Calculations on rhombohedral KCuCl2 (space group R-3m, no. 166) ((0001) biaxial strain, ε = +2%) with WC yield a volume per atom of 35.7 Å3/atom.
With PBEsol+SOC, we obtain for L10 TaIr an elastic stiffness constant C13 of 225.0 GPa, an elastic stiffness constant C33 of 489.9 GPa, an elastic stiffness constant C44 of 149.5 GPa, a Poisson's ratio νH in the Hill approximation of 0.323, a longitudinal sound velocity vl (polycrystalline) of 4.800 km/s and a speed of sound (shear waves, polycrystal) of 2.454 km/s.
With r2SCAN, we obtain for orthorhombic Ca2PdNiZn (space group Imm2, no. 44) (at a pressure of 10 GPa) (remark: without LO-TO splitting) a highest optical phonon frequency at Γ of 261 cm-1.
Calculations on tetragonal ordered Cd0.2Hg0.8Te (space group I-4, no. 82) with Stillinger-Weber (force field) yield a minimum optical phonon frequency ω_min at the Γ point (imaginary modes negative) of 52.14 cm-1.
With PET-OMat-S (machine-learned potential), we obtain for tetragonal SrAuCuGe2 (space group I-4m2, no. 119) ((001) biaxial strain, ε = +2.25%) a volume per atom of 21.0 Å3/atom.
With HSE06, we obtain for monoclinic Sc3BiSe4Te2 (space group Cm, no. 8) a theoretical electronic band gap of 1.59 eV.
With r2SCAN, we obtain for tetragonal RhCu2In (space group I-4m2, no. 119) a crystal density of 10.06 g cm⁻³, an avg. NN distance rNN of 2.694 Å, a lattice constant a of 3.928 Å, a cell length c of 7.374 Å and a ⟨d⟩ from the Cu site to its 12 NNs of 2.722 Å.
With TPSS, we obtain for tetragonal zinc silicon nitride (space group I-42d, no. 122) a theoretical electronic band gap of 3.12 eV.